Simulation summary

DFT-HSE06 run on 4H-SiC in P63mc, No. 186, diffusion of Si-site Se via Si vacancies, path: the lowest for long-range travel within one plane, charge +1 (remark: a rival form or path lies close; the supercell may bias an open shell's anisotropy; not checked against measurements) finished: biaxial strain sensitivity of the activation energy for migration, (001) plane, tension positive = -335 meV/%, lowest (signed) strain coefficient of the migration energy among orientations, under uniaxial tension along [100] = -191 meV/%, max. dE_m/dε over orientations (uniaxial stress ∥ [100], tensile ε > 0) = -23 meV/%
r2SCAN ΔSCF on r2SCAN+rVV10 geometries run on silanol-terminated α-quartz SiO2(0001) slab (geminal SiOH: 9.7 nm⁻²), C atom (in C11H25HfN3; bonded to 3 H and N; 3.0 Å above the adsorbate-free surface's top heavy atom; one of 5 alike) of reacted HfCp(NMe2)3 (turned into C11H25HfN3 (with H2 from the slab, on O)), coverage 0.70 per nm² (remark: its lab check passed, but had no case like this; other products may be lower) finished: C 1s binding energy (referenced to the vacuum level of the adsorbate-free surface, calibrated to one measured line) = 291.83 eV
dielectric-dependent range-separated hybrid r2SCAN run on substrate-free 1L 2H-MoSe2 with one C adatom (remark: the same atoms are lower as another defect; such values missed their lab check) finished: trap level Et − Ev (2+/+) = 0.12 eV, trap depth Ec − Et (2+/+) = 2.32 eV, position of the +2/+1 defect transition level relative to E_vac = -5.87 eV, trap level Et − Ev (+/0) = 0.92 eV, donor ionization energy (+/0) = 1.51 eV, position of the +1/0 defect transition level relative to E_vac = -5.06 eV
PBEsol on HSE06 geometries run on amorphous InGa3Zn2O8 with an amorphous Al2O3 overlayer, W on Ga's site with added H (charge +4; 2.8 Å into the amorphous InGa3Zn2O8 from the interface; nearest its centre are H at 1.7 Å, W at 1.7 Å and O at 1.9 Å) in a stack (remark: atoms' shifts narrowly missed their lab check; one small model of the interface; includes a wider rearrangement of the stack; a lower structure may be missing) finished: defect-induced O 1s core-level binding-energy shift without final-state effects, for an individual atom 1.9 Å from the defect centre = 1.19 eV, defect-induced O 1s core-level binding-energy shift without final-state effects, for an individual atom 2.1 Å from the defect centre = 0.89 eV, initial-state O 1s core-level shift (CLS) in binding energy due to the defect for a single atom at 2.4 Å from its centre (3rd highest in value of 3 inequivalent sites there) = 0.50 eV, defect-induced O 1s XPS binding energy shift in the initial-state approximation for an atom located 2.4 Å from the center of the defect, ranked 2nd of the 3 types there in descending order of value = 1.17 eV, change in O 1s binding energy on introducing the defect (initial-state model, single-atom value, highest among 3 kinds of site 2.4 Å from the defect centre) = 1.47 eV, defect-induced O 1s core-level binding-energy shift without final-state effects, for an individual atom 2.5 Å from the defect centre = 0.50 eV
HSE06 on r2SCAN geometries run on amorphous indium gallium zinc oxide with an atomic ratio of In:Ga:Zn = 2:1:2, Zn atom (bonded to 4 O; 2.38 Å from the defect) at interstitial H (charge +1; as a hydroxyl; nearest metals Zn at 2.4 Å, Zn at 2.5 Å, In at 2.8 Å, Ga at 3.0 Å and In at 3.1 Å) (remark: such values missed their lab check; a learned potential made the glass) finished: ⁶⁷Zn NQCC (C_Q) = -20.1 MHz
RPBE + a wind-force scattering model run on Ag in Fm-3m, No. 225, exchange of a solute Si atom with a neighboring Ag vacancy, 2.9 Å jump with fractional vector 0, 0.5, 0.5 (remark: the same calculation in r2SCAN missed its lab check) finished: electron-wind coefficient K = Z*_wind ρ for current along the jump (negative for a push along the electron flow) = -605 uOhm cm
HSE06-D3(BJ)//r2SCAN+rVV10 run on Cu2O(100) with bridging OH at an areal density of 5.6/nm², standing in for copper's native oxide, reaction [C6H6N]* + MoCl5 → Cl* + [C6H6N]MoCl4 at a full inhibitor layer of aniline (bound by aniline + OH* → C6H6N* + H2O; 4.2 per nm²), 1.43 nm² cell (remark: not checked against measurements; a surface atom is drawn up, over an unknown barrier; from a constrained structure, not a true saddle; its electronic state is in doubt) finished: ΔETS (vs. separated reactants) = 1.45 eV
r2SCAN+rVV10//rev-vdW-DF2 run on *CH2C + *O → *CHC + *OH on Cu(111) (remark: the same calculation in rev-vdW-DF2 missed its lab check) finished: activation barrier with respect to the separately adsorbed reactants = 0.81 eV
RPBE run on Cl at the Mo(110)/TiN(001) coincidence interface, one solute atom per 0.84 nm², matched at 12:10 surface cells, rotated by 26.2°, TiN strained by -1.9% and -4.1% (remark: not checked against measurements; an idealized interface, with no sites tried inside the TiN) finished: segregation energy at the preferred site with respect to the substitutional position in bulk Mo (negative = exothermic) = -2.69 eV
DFT-r2SCAN run on F on O's site in amorphous In-Ga oxide (In:Ga = 2:1), at an O site originally bonded to Ga at 1.81 Å, In at 2.14 Å, In at 2.28 Å (remark: a learned potential made the glass; not checked against measurements; one site in one model) finished: reaction energy Er for occupying the vacant O site from ½F2 (charge state going from 0 to +1, electron chemical potential at the CBM, negative if downhill) = -5.11 eV, reaction energy Er for occupying the vacant O site from ½F2 (charge state going from +2 to +1, electron chemical potential at the CBM, negative if downhill) = -3.94 eV
r2SCAN+rVV10 run on amorphous SiOCN containing 11 atomic percent hydrogen (modeled as Si40O40N18C10H14), reaction Si-N + H2O → Si-OH + H-N of one molecule with one Si-N bond, at one 1.76 Å bond picked as typical, with the attacked Si bonded to 2 O and 2 N, and the leaving N to 3 Si at angles of 119° and 124° to the bond, before the molecule comes (remark: the glass is a bond-switching model) finished: atoms-in-molecules (AIM) charge on the Si undergoing attack = 3.18 e, net Bader charge on the departing N = -2.31 e
r2SCAN + T-matrix and Boltzmann transport run on wurtzite ZnO in P63mc, As on Zn's site, charge +3, no free-carrier scattering, 1e20 defects/cm³ (remark: this method missed its lab check on dopants that give free carriers; the defect's scattering is probably a little low; the longest shear waves are probably too slow) finished: mode-averaged phonon-defect scattering rate at 0.5 THz with only the interatomic force constants (IFCs) perturbed = 0.054 ns⁻¹, mode-averaged phonon-defect scattering rate at 1 THz with only the interatomic force constants (IFCs) perturbed = 0.77 ns⁻¹
DFT (LDA) run on wurtzite Al0.75Sc0.25N co-doped with Zn on 8.33% of cation sites and O on 8.33% of anion sites, stress-free, one quasi-random Al32Sc12Zn4N44O4 cell, single domain (remark: not checked against measurements) finished: stiffness coefficient C11 = 310 GPa, stiffness coefficient C12 = 152 GPa, stiffness coefficient C13 = 133 GPa, stiffness coefficient C33 = 217 GPa, stiffness coefficient C44 = 95 GPa
DFT (LDA) run on Mn on the Al site at the Σ3 (112)[1-10] symmetric tilt grain boundary of CsCl-type NiAl, 2.49 solute atoms per nm² finished: Mn solute magnetic moment = 3.11 μ_B
ωB97M-V/SMD//B3LYP-D4 run on the aqueous reaction HCl + Sc(OH)2(NHSc(OH)2(H2O))(H2O) → Sc(OH)2(NH2)(H2O) + ScCl(OH)2(H2O), undissociated molecules at 1 mol/L in pure water, no explicit solvent (remark: checked against only a few measurements) finished: Gibbs free energy of reaction at 25 °C = -118.3 kJ mol⁻¹, electronic energy difference ΔEel (products minus reactants) = -111.0 kJ mol⁻¹
DD-RSH-CAM + a hydrogenic model with r2SCAN's band mass run on rhombohedral Sb2Te3 in R-3m, Sn on Te's site, on the 6c site with 3 Sb neighbours at a mean 3.00 Å (remark: an unsure finite-size correction; a lower state may be missing; spin-orbit coupling matters here, and is left out; this method missed its lab check) finished: acceptor ionization energy (0/-) = 0.00 eV, trap depth Ec − Et (0/-) = 0.28 eV, trap level Et − Ev (-/2-) = 0.00 eV, trap depth Ec − Et (-/2-) = 0.28 eV
r2SCAN+rVV10 run on slab model of the tetragonal HfO2 (100) surface (P42/nmc, free-standing, 16 cation layers), indexed on a 3.6 × 3.6 × 5.2 Å cell, bare (remark: not checked against measurements) finished: average bond length in cation layer 7 from the surface (averaged over both surfaces) = 2.138 angstrom, average bond length in cation layer 8 from the surface (averaged over both surfaces) = 2.142 angstrom
r2SCAN+rVV10 run on zinc blende GaN with Mg on 33.3% of the cation sites and Ta on 16.7% of the cation sites, stress-free, one quasi-random Ga24Mg16Ta8N48 cell finished: volume per cation site = 24.63 Å^3
r2SCAN+rVV10 run on polar o-phase (Pca21) Hf0.5Zr0.5O2 (010) film with 6 layers of metal ions and vacuum on both sides, polar axis c, Hf and Zr in alternate planes, with 2 × (O replaced by NH) on each face per 27 Å² cell (remark: not checked against measurements; sensitive to the arrangement of H; the k-mesh can miss a band edge) finished: electron affinity from the bulk CBM, averaged over both surfaces = 1.64 eV
transition-state theory on HSE06-D3(BJ)//r2SCAN+rVV10 with a CCSD(T) cluster correction run on hydrogen-passivated silicon (110) surface outside the reaction site, reaction GeH4(g) → GeH3* + H* (dissociative adsorption; GeH3 goes to the Si atom and H to the Ge atom) at two bonded surface atoms (bare Si and bare Ge), 1.25 nm² cell (remark: r2SCAN+rVV10 missed its lab check on barriers; a lower path may exist; one fragment hasn't reached its own site) finished: log10 k (s⁻¹) for barrier crossing from the adsorbed state, 800 °C = 9.5
optB88-vdW//r2SCAN+rVV10 run on bare (100) face of TiN, reaction MoO2Cl2 → MoO2Cl* + Cl* at a full inhibitor layer of benzenethiol (bound by PhSH → C6H5S* + ½ H2; 2.8 per nm²), 1.78 nm² cell (remark: not checked against measurements; from a constrained structure, not a true saddle; the inhibitors move aside, over an unknown barrier) finished: ΔETS (vs. separated reactants) = -2.23 eV, change in transition-state energy due to the inhibitor (inhibited − uninhibited, most favorable site on each) = 1.25 eV
optB88-vdW//r2SCAN+rVV10 run on bare C54-TiSi2(001), reaction [C4H9O3P]H* + HfCl4 → [C4H9O3P]HfCl3* + HCl at a full inhibitor layer of butylphosphonic acid (bound by BuPO3H2 → PC4H10O3* + H*; 3.8 per nm²), 1.57 nm² cell (remark: not checked against measurements; the slab has a lower form) finished: ΔETS (vs. separated reactants) = -0.79 eV, activation energy Ea referenced to the adsorbed state = 0.62 eV
ωB97M-V//ωB97X-D3(BJ) run on the gas-phase dissociative electron attachment e⁻ + MoCpH(CO)3 → MoCp(CO)3⁻ + H (remark: not checked against measurements) finished: reaction threshold energy from thermochemistry at 0 K = 0.52 eV
DFT-r2SCAN run on In-Zn-O in the amorphous phase (In:Zn at. ratio 1:3), O atom (bonded to 2 In and 2 Zn at 1.95 to 2.25 Å), defect-free, quenched sample 1 (remark: such values missed their lab check; a learned potential made the glass) finished: C_Q (e²qQ/h) of ¹⁷O = 3.75 MHz, η (EFG) = 0.23
scalar-relativistic Hartree-Fock run on free pair of neutral nitrogen and strontium atoms, lowest electronic state found, classical scattering by the repulsive part of the potential, by centre-of-mass energy (remark: not checked against measurements) finished: σMT(E = 100 eV) = 2.61 Å², σMT(E = 300 eV) = 1.54 Å², σMT(E = 1000 eV) = 0.717 Å², σMT(E = 3000 eV) = 0.313 Å²
PBE0-D3(BJ)//ωB97X-D3(BJ) run on the gas-phase dissociative electron attachment e⁻ + LaS → La + S⁻ (remark: not checked against measurements; includes a large, rough spin-orbit shift; an atom's spin-orbit lowering may be too small) finished: reaction threshold energy from thermochemistry at 0 K = 3.70 eV
PBE0-D3(BJ)//ωB97X-D3(BJ) run on formation of the HfS⁺/S⁻ ion pair in electron collisions with free HfS2 molecules (remark: not checked against measurements) finished: reaction threshold energy from thermochemistry at 0 K = 10.11 eV
transition-state theory on rev-vdW-DF2//r2SCAN+rVV10 (no better than guessing on published processes) run on bare Cu(111) versus amorphous Al2O3 with 7.2 OH per nm², initial uptake of isopropoxodimethylaluminium after the inhibitor acetic acid (100 Pa; a layer with a one-molecule gap in each cell wherever it stays), precursor at 10 Pa (remark: this method missed its lab check on sticking probabilities; first steps on ideal surfaces, not a film's selectivity; one patch of a glass that a learned potential made; the limits are for a further step that takes 1 s or no time; the slab has a lower form; this approach missed its lab check on selectivity; uptake on Al2O3 may be too low; uptake on Cu(111) may be too low) finished: lower limit of log10 of the uptake-rate ratio Cu(111)/Al2O3 at 350 °C = 8.1, upper limit of the log10 uptake-rate ratio Cu(111)/Al2O3 at 350 °C = 9.7
ωB97M-V//ωB97X-D3(BJ) run on polar dissociation of an isolated Mo(C2H4)(CO)3 molecule to Mo(C2H4)(CO)2⁻ and CO⁺ by electron impact (remark: not checked against measurements) finished: reaction threshold energy from thermochemistry at 0 K = 14.99 eV
LAK ΔSCF on r2SCAN geometries run on Ga-Zn-O in the amorphous phase (Ga:Zn at. ratio 1:2), O atom (neighbours Zn at 1.90 Å (which has 4 O), Ga at 1.97 Å (5 O), Zn at 2.02 Å (4 O), Zn at 2.24 Å (4 O)), defect-free, quenched sample 2 (remark: not checked against measurements; a learned potential made the glass) finished: XPS chemical shift ΔEb of the O 1s level relative to its mean in the defect-free film = 0.22 eV
PBE0-D3(BJ)/SMD//B3LYP-D4 run on aqueous-phase reaction between OH⁻ and SiH(OH)2–OSiH3 (hydrogen silsesquioxane cluster model) that breaks the Si–O bond, 3 further explicit waters, etchant at 1 mol/L, associative path (remark: this method missed its lab check) finished: ΔG‡ at 25 °C (maximum rise in G from the reactants or any prior minimum) = 56.2 kJ mol⁻¹, log10 of the per-bond transition state theory rate in s⁻¹ at 25 °C in 1 M etchant = 3.0
DFT-HSE06 run on diamond cubic Si in Fd-3m, No. 227, defect pair of C in an interstitial position and substitutional In, in its lowest form at each charge finished: CTL (0/-1) referenced to the valence band edge, cell volume changed hydrostatically by -1.5% = 0.628 eV, CTL (0/-1) referenced to the valence band edge, cell volume changed hydrostatically by +1.5% = 0.649 eV, defect level (0/-1) above Ev with -2% biaxial strain in the (001) plane, in the energetically preferred orientation = 0.476 eV, defect level (0/-1) above Ev with +2% biaxial strain in the (001) plane, in the energetically preferred orientation = 0.458 eV, (0/-1) charge transition level above the VBM at -1% strain under uniaxial stress along [110], most favorable defect orientation = 0.556 eV, (0/-1) charge transition level above the VBM at +1% strain under uniaxial stress along [110], most favorable defect orientation = 0.595 eV